First-principles data

## reaction RuHCl2(g) → RuCl2(g) + H(g)
B2GP-PLYP-D3(BJ)//ωB97X-D3(BJ) results
remark: not checked against measurements
bond dissociation energy (BDE) at 0 K: 2.22 eV

## dissociation of gaseous OsO into Os and O atoms
ωB97M-V//ωB97X-D3(BJ) results
remark: not checked against measurements; a ground state's spin is unsure; spin-contaminated; lacks the spin-orbit correction
bond dissociation energy (BDE) at 0 K: 4.74 eV

## gas-phase dissociation SnCl3(dmae) → SnCl3 + dmae, dmae: 2-dimethylaminoethoxo
PBE0-D3(BJ)//ωB97X-D3(BJ) results
remark: not checked against measurements
bond dissociation energy (BDE) at 0 K: 3.43 eV

## vapor-phase CH<sub>3</sub>CF<sub>2</sub> splitting into neutral CF<sub>2</sub> and CH<sub>3</sub> fragments, parent molecule: 1,1-difluoroethyl radical
r²SCAN-D4//ωB97X-D3(BJ) results
remark: not checked against measurements
bond dissociation energy (BDE) at 0 K: 2.71 eV

## the gas-phase dissociation Ru(CO)4(SMe2) → Ru(CO)3(SMe2) + CO
B2GP-PLYP-D3(BJ)//ωB97X-D3(BJ) results
remark: not checked against measurements
bond dissociation energy (BDE) at 0 K: 1.26 eV

## removal of one fluorine atom from an isolated PbF<sub>4</sub> molecule to leave PbF<sub>3</sub>
PBE0-D3(BJ)//ωB97X-D3(BJ) results
remark: not checked against measurements
bond dissociation energy (BDE) at 0 K: 2.87 eV

## gas-phase dissociation dmp → CH2NMe2 + C2H4, parent molecule: 3-dimethylaminopropyl radical
r²SCAN-D4//ωB97X-D3(BJ) results
remark: not checked against measurements
bond dissociation energy (BDE) at 0 K: 0.68 eV

## gas-phase dissociation Zr(NMe2)2(OH)2 → Zr(NMe2)(OH)2 + NMe2
ωB97M-V//ωB97X-D3(BJ) results
remark: not checked against measurements
bond dissociation energy (BDE) at 0 K: 3.66 eV

## gas-phase dissociation Si(nBu)F2 → SiF2 + nBu
ωB97M-V//ωB97X-D3(BJ) results
remark: not checked against measurements
bond dissociation energy (BDE) at 0 K: 1.49 eV

## removal of one fluorine atom from an isolated HfHF molecule to leave HfH
PBE0-D3(BJ)//ωB97X-D3(BJ) results
remark: not checked against measurements
bond dissociation energy (BDE) at 0 K: 6.75 eV

## the gas-phase dissociation SnF3(NH2) → SnF3 + NH2
PBE0-D3(BJ)//ωB97X-D3(BJ) results
remark: not checked against measurements
bond dissociation energy (BDE) at 0 K: 2.99 eV

## the gas-phase dissociation S2 → S + S, parent molecule: disulfur
B2GP-PLYP-D3(BJ)//ωB97X-D3(BJ) results
remark: not checked against measurements
bond dissociation energy (BDE) at 0 K: 4.35 eV